Within r2SCAN-D4/SMD//B3LYP-D4, the aqueous cleavage of the Ge-O bond of GeF3-OSiH3 (a cluster model of SiGe's oxide) by HF2⁻ (3 further explicit waters, etchant at 1 mol/L, associative path) (remark: this method missed its lab check) is found to have a Gibbs energy change ΔG for forming the prereaction complex from the separated reactants at 25 °C of 29.2 kJ mol⁻¹, a ΔG for forming the first intermediate, an adduct, from the separate reactants at 25 °C of -61.3 kJ mol⁻¹, a Gibbs energy change from the separated reactants to transition state 2 (formation of the Ge–F bond accompanied by hydrogen transfer) at 25 °C of -50.9 kJ mol⁻¹, a G$_{rel}$ of intermediate 2 (adduct, 25 °C, reference: reactants at infinite separation) of -99.5 kJ mol⁻¹, a ΔG(separated reactants → adduct IM3) at 25 °C of -99.0 kJ mol⁻¹ and a Gibbs free energy of the fourth transition state (Ge-O bond cleavage) relative to the separated reactants at 25 °C of -49.8 kJ mol⁻¹.
Within LC-ωPBE-D3(BJ)/SMD//B3LYP-D4, the SiH$_{3}$-SiH$_{3}$ + HF reaction in water (Si–Si cleavage, cluster model of Si) (3 additional explicit water molecules, 1 M etchant, associative mechanism) (remark: this method missed its lab check) is found to have a Gibbs energy change ΔG for forming the prereaction complex from the separated reactants at 25 °C of 28.4 kJ mol⁻¹, a Gibbs free energy of the intermediate (adduct) relative to the separated reactants at 25 °C of 87.1 kJ mol⁻¹, a relative Gibbs energy of TS2 at 25 °C (Si-Si bond cleavage and 2 H transfers, separated reactants = 0) of 120.4 kJ mol⁻¹ and a free energy of the product complex with respect to the isolated reactants at 25 °C of -50.8 kJ mol⁻¹.
the Si–O cleavage reaction Si(CH$_{3}$)$_{3}$–OSiH$_{3}$ + 2 HF in water (cluster model of low-k OSG) (1 M pre-complexed etchant, +3 explicit H2O, direct reaction, no adduct formed) was studied in r2SCAN-D4/SMD//B3LYP-D4 (remark: this method missed its lab check), where its Gibbs energy change ΔG for forming the prereaction complex from the separated reactants at 25 °C equals 23.5 kJ mol⁻¹, its Gibbs energy of activation Δ‡G with respect to the separate reactants (Si-F forms as Si-O breaks, transfer of 5 H, T = 25 °C) equals 84.5 kJ mol⁻¹ and its free energy of the product complex with respect to the isolated reactants at 25 °C equals 16.1 kJ mol⁻¹.
Within PBE0-D3(BJ)/SMD//B3LYP-D4, aq. H$_{2}$O$_{2}$ oxidation of In(OH)$_{2}$(H$_{2}$O)-NH$_{2}$ (In-N bond, InN cluster model) (3 more waters included explicitly, 1 mol dm⁻³ etchant, oxidation proceeds stepwise) (remark: this method missed its lab check; includes the metal's uptake of water; the metal may hold too few waters) is found to have a Gibbs energy change ΔG for forming the prereaction complex from the separated reactants at 25 °C of -9.8 kJ mol⁻¹, an activation free energy from the separated reactants to the first transition state (In–O bond formation) at 25 °C of 29.0 kJ mol⁻¹, a Gibbs free energy change from the separated reactants to the bond-intact intermediate bearing a new non-water ligand on the metal center at 25 °C of -2.2 kJ mol⁻¹, a Gibbs energy of the second transition state relative to the separated reactants (In-O forms, N-O forms, In-N breaks and O-O breaks, 25 °C) of 131.5 kJ/mol and a free energy of the product complex with respect to the isolated reactants at 25 °C of -87.1 kJ mol⁻¹.
Within ωB97M-V/SMD//B3LYP-D4, wet-chemical Si-Ge bond oxidation in SiGe (SiH$_{2}$(GeH$_{3}$)-GeH$_{3}$ cluster) by aqueous H$_{2}$O$_{2}$ containing HCl (1 mol dm⁻³ preassociated etchant, 3 further water molecules treated explicitly, oxidation in one elementary step) (remark: this method missed its lab check) is found to have a Gibbs energy change ΔG for forming the prereaction complex from the separated reactants at 25 °C of 32.1 kJ mol⁻¹, a Gibbs energy of the transition state relative to the separated reactants (Si-O forms, Ge-O forms, Si-Ge breaks, O-O breaks and H transfer, 25 °C) of 139.5 kJ/mol and a free energy of the product complex with respect to the isolated reactants at 25 °C of -398.1 kJ mol⁻¹.
Within ωB97M-V/SMD//B3LYP-D4, Si(NH$_{2}$)$_{3}$–N(CH$_{3}$)SiH$_{3}$ + H$_{3}$O⁺(aq) (Si–N acid hydrolysis, SiCN cluster model) (3 additional explicit water molecules, 1 M etchant, associative mechanism) (remark: this method missed its lab check) is found to have a Gibbs energy change ΔG for forming the prereaction complex from the separated reactants at 25 °C of -25.7 kJ mol⁻¹, an activation free energy from the separated reactants to the first transition state (Si–O bond formation) at 25 °C of -7.6 kJ mol⁻¹, a ΔG for forming the first intermediate, an adduct, from the separate reactants at 25 °C of -22.1 kJ mol⁻¹, a ΔG of TS2 vs. separated reactants (H transfer, 25 °C) of 4.1 kJ mol⁻¹, a G$_{rel}$ of intermediate 2 (adduct, 25 °C, reference: reactants at infinite separation) of -3.7 kJ mol⁻¹ and a Gibbs free energy of TS3 (2 H transfers) relative to the separated reactants at 25 °C of 3.9 kJ mol⁻¹.
the silicon wet-etch step in which aqueous H$_{3}$PO$_{4}$ breaks the Si-O bond of the model cluster SiH$_{2}$(SiH$_{3}$)-OH (3 additional explicit water molecules, 1 M etchant, associative mechanism) was studied in r2SCAN-D4/SMD//B3LYP-D4 (remark: this method missed its lab check), where its Gibbs energy change ΔG for forming the prereaction complex from the separated reactants at 25 °C equals 11.5 kJ mol⁻¹, its free energy of TS1 (Si–O formation with H transfer) relative to the isolated reactants at 25 °C equals 49.6 kJ mol⁻¹ and its free energy of the product complex with respect to the isolated reactants at 25 °C equals 3.1 kJ mol⁻¹.
Si-F bond cleavage in Si(SiH$_{3}$)$_{3}$-F (cluster model of halogen-etched Si) by aqueous OH⁻ (2 additional explicit water molecules, 1 M etchant, associative mechanism) was studied in r2SCAN-D4/SMD//B3LYP-D4 (remark: this method missed its lab check), where its Gibbs energy change ΔG for forming the prereaction complex from the separated reactants at 25 °C equals 31.4 kJ mol⁻¹, its Gibbs free energy of the intermediate (adduct) relative to the separated reactants at 25 °C equals -22.2 kJ mol⁻¹, its Gibbs energy of the Si–F cleavage transition state (TS2) at 25 °C measured from the reactants at infinite separation equals -13.0 kJ mol⁻¹ and its free energy of the product complex with respect to the isolated reactants at 25 °C equals -48.7 kJ mol⁻¹.
Within DLPNO-CCSD(T)/CBS//B3LYP-D4 plus ωB97M-V/SMD solvation, rupture of the silicon–oxygen bond of the low-k organosilicate model compound Si(CH$_{3}$)$_{3}$-OH by the F⁻ anion in an aqueous medium (3 additional explicit water molecules, 1 M etchant, associative mechanism) (remark: this method missed its lab check) is found to have a Gibbs energy change ΔG for forming the prereaction complex from the separated reactants at 25 °C of 29.1 kJ mol⁻¹, an activation free energy from the separated reactants to the first transition state (Si–F bond formation) at 25 °C of 89.5 kJ mol⁻¹, a Gibbs free energy of the intermediate (adduct) relative to the separated reactants at 25 °C of 70.4 kJ mol⁻¹, a Gibbs energy of the Si–O cleavage transition state (TS2) at 25 °C measured from the reactants at infinite separation of 101.3 kJ mol⁻¹ and a free energy of the product complex with respect to the isolated reactants at 25 °C of 74.5 kJ mol⁻¹.
Within DLPNO-CCSD(T)/CBS//B3LYP-D4 plus ωB97M-V/SMD solvation, the aqueous cleavage of the Ge-H bond of GeH(SiH3)(OH)-H (a cluster model of SiGe) by HF (3 further explicit waters, etchant at 1 mol/L, associative path) (remark: this method missed its lab check) is found to have a Gibbs energy change ΔG for forming the prereaction complex from the separated reactants at 25 °C of 22.4 kJ mol⁻¹, a relative Gibbs free energy of TS1 (Ge-F bond forming and 4 H transfers, 25 °C, separated reactants set to zero) of 83.6 kJ mol⁻¹, a Gibbs free energy of the intermediate (adduct) relative to the separated reactants at 25 °C of 15.8 kJ mol⁻¹, a ΔG‡ of TS2 measured from the separated reactants at 25 °C (Ge–H scission and 4 H transfers) of 147.9 kJ mol⁻¹ and a free energy of the product complex with respect to the isolated reactants at 25 °C of -6.7 kJ mol⁻¹.
the aqueous cleavage of the Zn-O bond of Zn(OH)(H2O)2-OSn(OH)3 (a cluster model of an oxide of In, Ga, Zn or Sn, such as IGZO or ITO) by OH⁻ (3 further explicit waters, etchant at 1 mol/L, hydrolysis) was studied in PBE0-D3(BJ)/SMD//B3LYP-D4 (remark: this method missed its lab check; includes the metal's uptake of water; the metal may hold too few waters; forms with a further bridge, which can be much lower, were left out), where its Gibbs energy change ΔG for forming the prereaction complex from the separated reactants at 25 °C equals -113.3 kJ mol⁻¹, its ΔG(separated reactants → TS) at 25 °C for Zn–O rupture equals -56.2 kJ mol⁻¹ and its free energy of the product complex with respect to the isolated reactants at 25 °C equals -73.9 kJ mol⁻¹.
the rupture of the Si–N linkage of Si(NH$_{2}$)$_{3}$-N(SiH$_{3}$)$_{2}$, a molecular model of silicon nitride, by HF together with H$_{3}$PO$_{4}$ in aqueous medium (3 more waters included explicitly, 1 mol dm⁻³ etchant with its components already associated, proceeds associatively) was studied in PBE0-D3(BJ)/SMD//B3LYP-D4 (remark: this method missed its lab check), where its Gibbs energy change ΔG for forming the prereaction complex from the separated reactants at 25 °C equals -13.2 kJ mol⁻¹, its activation free energy from the separated reactants to the first transition state (Si–F bond formation) at 25 °C equals 3.3 kJ mol⁻¹, its ΔG for forming the first intermediate, an adduct, from the separate reactants at 25 °C equals -56.9 kJ mol⁻¹, its G$_{rel}$ of intermediate 2 (adduct, 25 °C, reference: reactants at infinite separation) equals -73.9 kJ mol⁻¹, its Gibbs energy ΔG at 25 °C of the third TS referenced to the separated reactants (Si–O bond formation accompanied by 2 hydrogen transfers) equals -30.1 kJ mol⁻¹ and its ΔG(separated reactants → adduct IM3) at 25 °C equals -129.8 kJ mol⁻¹.
Within PBE0-D3(BJ)/SMD//B3LYP-D4, the aqueous cleavage of the Si-N bond of Si(OH)F2-NHSiH3 (a cluster model of silicon nitride) by HF2⁻ (3 further explicit waters, etchant at 1 mol/L, associative path) (remark: this method missed its lab check) is found to have a Gibbs energy change ΔG for forming the prereaction complex from the separated reactants at 25 °C of 7.8 kJ mol⁻¹, an activation free energy from the separated reactants to the first transition state (Si–F bond formation) at 25 °C of 26.4 kJ mol⁻¹, a ΔG for forming the first intermediate, an adduct, from the separate reactants at 25 °C of 0.3 kJ mol⁻¹, a ΔG of TS2 vs. separated reactants (H transfer, 25 °C) of 6.6 kJ mol⁻¹, a G$_{rel}$ of intermediate 2 (adduct, 25 °C, reference: reactants at infinite separation) of -5.9 kJ mol⁻¹ and a free energy of the product complex with respect to the isolated reactants at 25 °C of -41.5 kJ mol⁻¹.
aqueous hydrolysis of the silicon–nitrogen bond by H2O in silicon nitride modeled as the Si(NH$_{2}$)F$_{2}$-NHSiH$_{3}$ cluster (associative pathway in pure water, 3 extra explicit H2O) was studied in PBE0-D3(BJ)/SMD//B3LYP-D4 (remark: this method missed its lab check), where its Gibbs energy change ΔG for forming the prereaction complex from the separated reactants at 25 °C equals 17.5 kJ mol⁻¹, its activation free energy from the separated reactants to the first transition state (Si–O bond formation) at 25 °C equals 36.1 kJ mol⁻¹, its ΔG for forming the first intermediate, an adduct, from the separate reactants at 25 °C equals 21.8 kJ mol⁻¹, its ΔG of TS2 vs. separated reactants (H transfer, 25 °C) equals 34.2 kJ mol⁻¹, its G$_{rel}$ of intermediate 2 (adduct, 25 °C, reference: reactants at infinite separation) equals 30.3 kJ mol⁻¹ and its ΔG(separated reactants → adduct IM3) at 25 °C equals -33.3 kJ mol⁻¹.
Within PBE0-D3(BJ)/SMD//B3LYP-D4, the aqueous cleavage of the Si-N bond of Si(NHSiH3)2F-NHSiH3 (a cluster model of silicon nitride) by HF with acetic acid (3 further explicit waters, etchant at 1 mol/L, its parts already together, associative path) (remark: this method missed its lab check) is found to have a Gibbs energy change ΔG for forming the prereaction complex from the separated reactants at 25 °C of 26.4 kJ mol⁻¹, an activation free energy from the separated reactants to the first transition state (Si–F bond formation) at 25 °C of 47.9 kJ mol⁻¹, a ΔG for forming the first intermediate, an adduct, from the separate reactants at 25 °C of 24.8 kJ mol⁻¹, a G$_{rel}$ of intermediate 2 (adduct, 25 °C, reference: reactants at infinite separation) of -6.6 kJ mol⁻¹, a ΔG(separated reactants → adduct IM3) at 25 °C of -5.3 kJ mol⁻¹ and a G(TS3, Si-N breaking) − ΣG(isolated reactants) at 25 °C of 8.2 kJ mol⁻¹.
Si-O bond breaking by OH⁻(aq) in SiO$_{2}$ modeled as a Si(OH)$_{3}$-OSiF$_{3}$ cluster (3 additional explicit water molecules, 1 M etchant, associative mechanism) was studied in LC-ωPBE-D3(BJ)/SMD//B3LYP-D4 (remark: this method missed its lab check), where its Gibbs energy change ΔG for forming the prereaction complex from the separated reactants at 25 °C equals -21.2 kJ mol⁻¹, its relative Gibbs free energy of TS1 (Si-O bond forming and 2 H transfers, 25 °C, separated reactants set to zero) equals 33.0 kJ mol⁻¹, its Gibbs free energy of the intermediate (adduct) relative to the separated reactants at 25 °C equals -14.5 kJ mol⁻¹, its Gibbs energy of the Si–O cleavage transition state (TS2) at 25 °C measured from the reactants at infinite separation equals -3.3 kJ mol⁻¹ and its free energy of the product complex with respect to the isolated reactants at 25 °C equals -40.5 kJ mol⁻¹.
Within r2SCAN-D4/SMD//B3LYP-D4, hydrolytic cleavage of the molybdenum–oxygen bond of the MoO$_{3}$ model compound MoO$_{2}$(OH)-OMoO$_{2}$OH facilitated by aqueous NH$_{3}$ (3 more waters included explicitly, 1 mol dm⁻³ etchant, proceeds by hydrolysis) (remark: this method missed its lab check; includes the metal's uptake of water; the metal may hold too few waters; forms with a further bridge, which can be much lower, were left out) is found to have a Gibbs energy change ΔG for forming the prereaction complex from the separated reactants at 25 °C of -83.5 kJ mol⁻¹, a Gibbs energy of the transition state relative to the separated reactants (Mo-O breaks and H transfer, 25 °C) of -50.6 kJ/mol and a free energy of the product complex with respect to the isolated reactants at 25 °C of -59.1 kJ mol⁻¹.
Within r2SCAN-D4/SMD//B3LYP-D4, the aqueous cleavage of the Si-O bond of Si(OH)2-O in the ring Si(OH)2O(Si(OH)2O)3 (a cluster model of SiO2) by HF (3 additional explicit water molecules, 1 M etchant, associative mechanism) (remark: this method missed its lab check) is found to have a Gibbs energy change ΔG for forming the prereaction complex from the separated reactants at 25 °C of -6.5 kJ mol⁻¹, a free energy of TS1 (Si–F formation with H transfer) relative to the isolated reactants at 25 °C of 44.7 kJ mol⁻¹, a ΔG for forming the first intermediate, an adduct, from the separate reactants at 25 °C of 9.8 kJ mol⁻¹, a G$_{rel}$ of intermediate 2 (adduct, 25 °C, reference: reactants at infinite separation) of 26.0 kJ mol⁻¹, a ΔG(separated reactants → adduct IM3) at 25 °C of 22.4 kJ mol⁻¹ and a Gibbs free energy of the fourth transition state (Si-O bond cleavage) relative to the separated reactants at 25 °C of 26.2 kJ mol⁻¹.
Within r2SCAN-D4/SMD//B3LYP-D4, the aqueous cleavage of the Si-Ge bond of Si(GeH3)(OH)2-GeH3 (a cluster model of SiGe) by HF with H3O⁺ (3 further explicit waters, etchant at 1 mol/L, its parts already together, associative path) (remark: this method missed its lab check) is found to have a Gibbs energy change ΔG for forming the prereaction complex from the separated reactants at 25 °C of 14.3 kJ mol⁻¹, a free energy of TS1 (Si–F formation with H transfer) relative to the isolated reactants at 25 °C of 62.9 kJ mol⁻¹, a ΔG for forming the first intermediate, an adduct, from the separate reactants at 25 °C of 55.1 kJ mol⁻¹, a Gibbs energy of the Si–Ge cleavage transition state (TS2) at 25 °C measured from the reactants at infinite separation of 73.5 kJ mol⁻¹, a G(INT2) − G(separated reactants) at 25 °C (bond broken, new group on the center) of 54.8 kJ mol⁻¹ and a free energy of the product complex with respect to the isolated reactants at 25 °C of -90.2 kJ mol⁻¹.
Within DLPNO-CCSD(T)/CBS//B3LYP-D4 plus ωB97M-V/SMD solvation, the aqueous cleavage of the Si-F bond of Si(OH)3-F by water (helped by NH3) (3 further explicit waters, etchant at 1 mol/L, associative path) (remark: this method missed its lab check) is found to have a Gibbs energy change ΔG for forming the prereaction complex from the separated reactants at 25 °C of 18.8 kJ mol⁻¹, an activation free energy from the separated reactants to the first transition state (Si–O bond formation) at 25 °C of 42.6 kJ mol⁻¹, a ΔG for forming the first intermediate, an adduct, from the separate reactants at 25 °C of 32.0 kJ mol⁻¹, a ΔG of TS2 vs. separated reactants (H transfer, 25 °C) of 37.5 kJ mol⁻¹, a G$_{rel}$ of intermediate 2 (adduct, 25 °C, reference: reactants at infinite separation) of 18.0 kJ mol⁻¹ and a G(TS3, Si-F breaking) − ΣG(isolated reactants) at 25 °C of 43.3 kJ mol⁻¹.
water attack facilitated by H$_{2}$SO$_{4}$(aq) on the SiN_x model cluster Si(OH)$_{3}$-NH$_{2}$ with rupture of the Si–N bond (3 more waters included explicitly, 1 mol dm⁻³ etchant with its components already associated, proceeds associatively) was studied in ωB97M-V/SMD//B3LYP-D4 (remark: this method missed its lab check), where its Gibbs energy change ΔG for forming the prereaction complex from the separated reactants at 25 °C equals -12.8 kJ mol⁻¹, its activation free energy from the separated reactants to the first transition state (Si–O bond formation) at 25 °C equals -11.5 kJ mol⁻¹, its ΔG for forming the first intermediate, an adduct, from the separate reactants at 25 °C equals -30.8 kJ mol⁻¹, its ΔG of TS2 vs. separated reactants (H transfer, 25 °C) equals -17.2 kJ mol⁻¹, its G$_{rel}$ of intermediate 2 (adduct, 25 °C, reference: reactants at infinite separation) equals -19.0 kJ mol⁻¹ and its ΔG‡ for Si-N cleavage with H transfer via TS3 measured from the separated reactants at 25 °C equals -3.9 kJ mol⁻¹.
Within LC-ωPBE-D3(BJ)/SMD//B3LYP-D4, the aqueous cleavage of the Si-C bond of Si(OH)3-CH2SiH3 (a cluster model of SiC or SiCO) by F⁻ with NH4⁺ (3 more waters included explicitly, 1 mol dm⁻³ etchant with its components already associated, proceeds associatively) (remark: this method missed its lab check) is found to have a Gibbs energy change ΔG for forming the prereaction complex from the separated reactants at 25 °C of 19.2 kJ mol⁻¹, an activation free energy from the separated reactants to the first transition state (Si–F bond formation) at 25 °C of 55.2 kJ mol⁻¹, a Gibbs free energy of the intermediate (adduct) relative to the separated reactants at 25 °C of 40.8 kJ mol⁻¹, a Gibbs free energy of TS2 (Si–C bond cleavage with H transfer) relative to the separated reactants at 25 °C of 154.4 kJ mol⁻¹ and a free energy of the product complex with respect to the isolated reactants at 25 °C of -53.7 kJ mol⁻¹.
aqueous hydrolysis of the silicon–nitrogen bond by H2O in silicon nitride modeled as the Si(NHSiH$_{3}$)$_{2}$(NH$_{2}$)-NH$_{2}$ cluster (associative pathway in pure water, 3 extra explicit H2O) was studied in r2SCAN-D4/SMD//B3LYP-D4 (remark: this method missed its lab check), where its Gibbs energy change ΔG for forming the prereaction complex from the separated reactants at 25 °C equals 8.4 kJ mol⁻¹, its activation free energy from the separated reactants to the first transition state (Si–O bond formation) at 25 °C equals 69.7 kJ mol⁻¹, its Gibbs free energy of the intermediate (adduct) relative to the separated reactants at 25 °C equals -13.5 kJ mol⁻¹, its Gibbs energy of the Si–N cleavage transition state (TS2) at 25 °C measured from the reactants at infinite separation equals -8.4 kJ mol⁻¹ and its free energy of the product complex with respect to the isolated reactants at 25 °C equals -45.9 kJ mol⁻¹.
Within ωB97M-V/C-PCM//B3LYP-D4, the attack of aqueous OH⁻ on the SiGe cluster model Si(GeH$_{3}$)(SiH$_{3}$)(OH)-SiH$_{3}$ with cleavage of the Si–Si bond (3 additional explicit water molecules, 1 M etchant, associative mechanism) (remark: this method missed its lab check) is found to have a Gibbs energy change ΔG for forming the prereaction complex from the separated reactants at 25 °C of -17.3 kJ mol⁻¹, an activation free energy from the separated reactants to the first transition state (Si–O bond formation) at 25 °C of 30.3 kJ mol⁻¹, a ΔG for forming the first intermediate, an adduct, from the separate reactants at 25 °C of -8.7 kJ mol⁻¹, a ΔG(separated reactants → TS2) for Si–Si bond cleavage at 25 °C of 17.7 kJ mol⁻¹, a G(INT2) − G(separated reactants) at 25 °C (bond broken, new group on the center) of -6.8 kJ mol⁻¹ and a ΔG(TS3, H transfer) vs. separated reactants at 25 °C of -5.7 kJ mol⁻¹.